{"formula": "AlSbFe₂O₆", "sg": "R3", "xc": "PET-OMat-S (machine-learned potential)", "elastic constant C44 [GPa]": 73.06, "Poisson's ratio (Hill)": 0.300, "longitudinal wave velocity of the polycrystalline aggregate [km/s]": 7.094, "polycrystalline shear wave velocity [km/s]": 3.794, "Debye temperature from elastic wave velocities [K]": 572.1}